Crystal, Symmetry, System, Method, Remark, Result
gaseous GeF2Cl2, -, name: dichlorodifluorogermane, binary-encounter-Bethe (BEB) theory on G0W0 levels//ωB97X-D3(BJ), not checked against measurements, total electron-impact ionization cross section at 200 eV 8.87 Å²; total electron-impact ionization cross section at 500 eV 5.40 Å²; total electron-impact ionization cross section at 1000 eV 3.32 Å²
non-crystalline Ga-Zn oxide of metal composition Ga:Zn = 1:1, -, "O atom (neighbours Ga at 1.88 Å (which has 4 O), Ga at 1.89 Å (4 O), Zn at 1.99 Å (4 O); 2.38 Å from the defect) at an O vacancy holding one H (charge +1; as H on metal; the missing O was bonded to 2 Ga and 2 Zn; nearest metals Ga at 1.8 Å, Ga at 2.1 Å, Zn at 2.4 Å, Zn at 2.4 Å and Zn at 3.5 Å)", r²SCAN, "not checked against measurements; a learned potential made the glass; without the cell's charged background, about 0.2 eV higher per unit of positive charge; with the core hole its sign may differ", initial-state O 1s binding-energy shift (relative to its element's mean in the defect-free film) 0.42 eV; initial-state O 1s binding-energy shift (relative to the same atom without the defect) 0.62 eV
"C54-type TiSi2(001), clean and reconstructed, after I adsorption at 3.8 nm⁻²", -, "reaction I(g) → I(surface), lateral cell area of 1.57 nm²", RPBE//r2SCAN+rVV10, "not checked against measurements; a rebuilt layer, which a real surface needn't reach; r2SCAN+rVV10's magnetism here may be an artefact", mean reaction energy (from zero up to this coverage) -2.47 eV
neutral Hf atom interacting with a neutral Hg atom in vacuum, -, "sign convention: + for a positive Hg end, state: lowest found", scalar-relativistic r2SCAN, -, dipole moment (1 Å apart) -1.79 D; dipole moment (1.1 Å apart) -1.50 D; dipole moment (1.2 Å apart) -1.84 D; dipole moment (1.3 Å apart) -2.50 D; dipole moment (1.4 Å apart) -3.08 D; dipole moment (1.5 Å apart) -3.49 D
surface reaction CH3CH2OH(ad) → CH3CH2O(ad) + H(ad) on ethylbenzene-modified Mo(110) (1.7 molecules nm⁻²), -, "1.75 nm² cell, PhEt: ethylbenzene", rev-vdW-DF2, the search may have missed a lower arrangement of the layer, O-H distance in the transition state (breaking bond) 1.17 Å; magnitude of the transition state's imaginary frequency (rigid slab) 1008 cm-1; net Bader charge on the adsorbate in the transition state -0.39 e; zero-point correction to the forward barrier -0.17 eV
dissociation of adsorbed SiH3OC(CH3)(CHC(CH3)(O)) into acac* and SiH3* on Ir(100), -, acac: acetylacetonate, RPBE//rev-vdW-DF2, "a lower, chelated state may have been missed; the path may rise further; it probably has a faster way to split; only an estimate, as no saddle converged; a reactant or product has no intact minimum; further bonds break past the saddle", activation barrier from the adsorbed reactant 0.25 eV
amorphous phase of In-Ga-Zn-O with 2:3:1 cation stoichiometry, -, "O atom (bonded to 3 In and 1 Zn; 2.75 Å from the defect) at an O vacancy holding one H (charge -1; as H on metal; the missing O was bonded to 1 In, 1 Ga and 2 Zn; nearest metals Zn at 1.8 Å, Zn at 1.9 Å, Ga at 2.1 Å, In at 2.4 Å and In at 3.4 Å)", HSE06 on r2SCAN geometries, "such values missed their lab check; a learned potential made the glass; metals trap two of the electrons, and in HSE06 such forms are almost never as stable as charge +1", quadrupole coupling C_Q of ¹⁷O -1.28 MHz
pseudomorphic Cu bilayer on the Pt(111) surface, -, -, RPBE, the added element's arrangement is assumed, work function 4.2 eV
Al(CH3CH(CH2)CH3)2Cl on the Al termination of Ni2Al3(10-11), -, -, r2SCAN+rVV10//rev-vdW-DF2, the same calculation in rev-vdW-DF2 missed its lab check on binding energies, harmonic free energy of adsorption at 10 Pa (200 °C) -0.68 eV; harmonic free energy of adsorption at 10 Pa (300 °C) -0.39 eV; harmonic free energy of adsorption at 10 Pa (400 °C) -0.10 eV
Ti2AlN, P63/mmc, Os on N's site, optB86b-vdW on r2SCAN geometries, not checked against measurements, solution energy (against bulk Os and N2) 8.71 eV
amorphous phase of In-Ga-Zn-O with 1:4:1 cation stoichiometry, -, "O atom (bonded to 3 Ga; 3.29 Å from the defect) at an O vacancy holding two H (charge +2; as one H on metal and a hydroxyl; the missing O was bonded to 2 Ga and 1 Zn; nearest metals Ga at 1.9 Å, Ga at 2.2 Å, Zn at 2.6 Å, Ga at 3.0 Å and Ga at 3.6 Å)", LAK on r2SCAN geometries, such values missed their lab check; a learned potential made the glass, quadrupole coupling C_Q of ¹⁷O 5.80 MHz
fluorinated m-HfO2(001) (7.6 bridging F nm⁻²), -, "recoil ejection of Hf from the surface, kick 25° from the outward normal at a random open azimuth to the Hf atom, which has 4 Hf-O and 2 Hf-F bonds to the surface and lies 1.13 Å below the highest atom, 1.06 nm² cell at 0 K", r2SCAN molecular dynamics, "not checked against measurements; may be off, as the trajectory didn't conserve energy well; a weaker kick sends it skimming sideways, and might free it in the end; from the kinematics of one elastic head-on hit from behind, so not a sputtering threshold", minimum He ion energy to give the threshold recoil 347 eV; minimum Ne ion energy to give the threshold recoil 81.5 eV; minimum Ar ion energy to give the threshold recoil 49.8 eV; minimum Kr ion energy to give the threshold recoil 34.2 eV; minimum Xe ion energy to give the threshold recoil 30.5 eV; minimum electron energy to give the threshold recoil 1140 keV
Ru, "P63/mmc, #194", "Ta_Ru, supercell size: 96 sites", r²SCAN, -, middle principal value of the elastic dipole tensor 8.0 eV; highest principal value of the elastic dipole tensor 10.4 eV
gas-phase ion-pair formation e⁻ + Mn(iPr-amd)2 → Mn(iPr-amd)⁺ + iPr-amd⁻ + e⁻, -, "iPr-amd: N,N'-diisopropylacetamidinato", r2SCAN-D4//ωB97X-D3(BJ), not checked against measurements, thermochemical threshold energy at 0 K 7.93 eV
amorphous phase of In-Ga-Zn-O with 3:1:1 cation stoichiometry, -, "random atom, no defects", r2SCAN ΔSCF, not checked against measurements; a learned potential made the glass, "core-level Zn 2p binding-energy shift (relative to its element's mean in the defect-free film, lowest of 16 sites) -0.31 eV; core-level Zn 2p binding-energy shift (relative to its element's mean in the defect-free film, highest of 16 sites) 0.85 eV; scatter (1σ) of the core-level Zn 2p binding-energy shift (over 16 sites) 0.32 eV; core-level Zn 2p binding-energy shift (relative to its element's mean in the defect-free film, mean over the 9 sites where it's bonded to 4 O) 0.02 eV; core-level Zn 2p binding-energy shift (relative to its element's mean in the defect-free film, mean over the 5 sites where it's bonded to 5 O) -0.01 eV"
non-crystalline Ga-Zn oxide of metal composition Ga:Zn = 1:5, -, "Zn atom (bonded to 3 O; 3.50 Å from the defect) at an O vacancy holding two H (charge +2; as one H on metal and a hydroxyl; the missing O was bonded to 1 Ga and 3 Zn; nearest metals Ga at 1.8 Å, Zn at 1.9 Å, Zn at 2.5 Å, Ga at 3.2 Å and Zn at 3.2 Å)", r²SCAN, such values missed their lab check; a learned potential made the glass, quadrupole coupling C_Q of ⁶⁷Zn 57.9 MHz; field-gradient asymmetry η 0.17
interstitial C near the interface of SiO2 on 4H-SiC(1-100), -, "1.2 Å into the amorphous SiO2 from interface 2, bonded to 1 C + 3 Si at charge +2, bonded to 4 Si at charge -2", HSE06, one site in one model; includes a wider rearrangement of the stack; its rebonding leaves an atom further out short of a bond; the defect moves or rebonds away from this site; not converged with the cell's size; its depth differs with its charge; this method missed its lab check, effective correlation energy U (charge +1) 1.13 eV
wurtzite Zn0.67Mg0.33O with Se on 8.33% of the anion sites, -, "stress-free, one quasi-random Zn32Mg16O44Se4 cell, lowest unconstrained path found for polarization reversal in 48 formula units", r2SCAN+rVV10, not checked against measurements, switching barrier 54.3 meV per formula unit
one Br atom on free-standing graphene with one N_4V_2 centre (a divacancy whose 4 rim atoms are N), -, permeation TS, r2SCAN+rVV10, -, harmonic wavenumber of the guest with the sheet held still (highest mode) 281 cm-1; harmonic wavenumber of the guest with the sheet held still (2nd highest mode) 201 cm-1
reaction 2 Ni(Me-amd)2(g) + SiH3CH3(g) → Ni2Si(s) + 4 CH3NC(CH3)NCH2(g) + 7/2 H2(g) + CH3(g), -, "Me-amd: N,N'-dimethylacetamidinate", RPBE//rev-vdW-DF2, "this method missed its lab check, putting depositions too far uphill", electronic reaction energy 3.45 eV; reaction free energy with each gas at 1 bar (200 °C) -1.01 eV; reaction free energy with each gas at 1 bar (300 °C) -1.77 eV; reaction free energy with each gas at 1 bar (400 °C) -2.54 eV
zinc-blende CdTe, F-43m, Mo on Cd's site, HSE06, "spin-orbit coupling matters here, and is left out; less sure for a partly filled d or f shell", transition level above valence band (+2/+1) 0.38 eV; transition level below conduction band (+2/+1) 1.19 eV; transition level above valence band (+1/0) 0.91 eV; transition level below conduction band (+1/0) 0.67 eV
interstitial H near the Si3N4/GaN(1-100) interface, -, "0.0 Å into GaN from interface 2, bonded to 1 N in charge state +1 and to 1 Si in charge state -1", HSE06, "one site in one model; the defect moves or rebonds away from this site; the H stays a proton, with its electrons on the stack's own atoms; this method missed its lab check", isotropic Ga-69 hyperfine coupling of the atom with the most spin (charge state 0) 3166.6 MHz
Co at the Σ9 (221)[1-10] symmetric tilt boundary in face-centred cubic Rh, -, "substitutional at Rh site, 1.15 solute atoms/nm²", PBEsol + Landauer transport, the same calculation in r2SCAN missed its lab check on pure metals' clean boundaries; what a magnetic solute adds depends strongly on the functional; may not be converged, specific resistance added to the clean boundary's 0.001 fΩ m²; specific resistance 0.408 fΩ m²; mean electron reflection probability 47.8 %; Landauer conductance per area 1.171 ×10¹⁵ S/m²
3C-SiC, -, "(V_Si + N_C) complex, minimum-energy configuration at every charge state", DD-r2SCAN, the spin is unsure; not checked against measurements, transition level above valence band (0/-1) 1.80 eV; pressure coefficient of the transition level's height above the valence band (0/-1) -6 meV/GPa; pressure coefficient of the transition level's depth below the conduction band (0/-1) 4 meV/GPa